First-principles data

| crystal | system | method | remark | enthalpy relative to the separated reactants at 298 K [kJ/mol] |
|---|---|---|---|---|
| the product complex of the gas-phase ligand exchange InF3 + Al(N(CH3)2)3 → In(N(CH3)2)F2 + Al(N(CH3)2)2F | singlet | ωB97M-V//ωB97X-D3(BJ) | not checked against measurements | -327.2 |
| product complex of the gas-phase oxygen transfer NbHCp2 + N2O → NbH(O)Cp2 + N2 | S = 1 | PW6B95-D3(BJ)//ωB97X-D3(BJ) | not checked against measurements | -164.3 |
| the reactant complex of the gas-phase protolysis TaH3F2 + H2 → TaH4F + HF | singlet | r2SCAN-D4//ωB97X-D3(BJ) | not checked against measurements | -5.2 |
| an intermediate of the gas-phase ligand exchange WO2Cl2 + Al(N(CH3)2)3 → WO2(N(CH3)2)Cl + Al(N(CH3)2)2Cl | singlet, with both the old and the new bonds | ωB97M-V//ωB97X-D3(BJ) | not checked against measurements | -145.0 |